Calculations on Zn2SSe [No. 115] (+1.5% biaxial strain in the (001) plane) with rVV10 yield an E(ε) − E(0) of 2.231 meV atom⁻¹ and an average of the two in-plane principal stresses (tension taken as positive) of 1.103 GPa.
With DFT-PBEsol, we obtain for In5P4As [No. 160] (+2.25% shear strain between [0001] and [1-100]) an E(ε) − E(0) of 1.126 meV atom⁻¹ and a shear component of the stress tensor of 0.605 GPa.
Calculations on B1 ZnO (+2% biaxial strain in the (111) plane) with SevenNet-l3i5 (machine-learned potential) yield an E(ε) − E(0) of 7.092 meV atom⁻¹ and an average of the two in-plane principal stresses (tension taken as positive) of 5.487 GPa.
With MACE-MPA-0+D3(BJ) (machine-learned potential), we obtain for Al2SeS [No. 187] (+2.25% biaxial strain in the (0001) plane, other dimensions held) an E(ε) − E(0) of 8.852 meV atom⁻¹ and an average of the two in-plane principal stresses (tension taken as positive) of 2.517 GPa.
Calculations on 1H-CaAlSi (+1.5% biaxial strain in the (0001) plane) with MACE-MPA-0 (machine-learned potential) yield an E(ε) − E(0) of 5.554 meV atom⁻¹ and an average of the two in-plane principal stresses (tension taken as positive) of 2.544 GPa.
Calculations on NaLiCu2Se2 [P4mm] (-1.5% uniaxial strain along [001]) with PW91 yield an E(ε) − E(0) of 0.239 meV atom⁻¹ and a uniaxial tensile stress (negative in compression) of -0.226 GPa.
With GFN1-xTB (tight binding), we obtain for InGaPAs [No. 160] (-1.5% biaxial strain in the (0001) plane) an E(ε) − E(0) of 4.055 meV atom⁻¹ and an average of the two in-plane principal stresses (tension taken as positive) of -1.812 GPa.
With PET-MAD-S 1.6 (machine-learned potential), we obtain for NiAs-type TiAs [P63/mmc] (+1.6% biaxial strain in the (0001) plane) an E(ε) − E(0) of 5.862 meV atom⁻¹ and an average of the two in-plane principal stresses (tension taken as positive) of 3.205 GPa.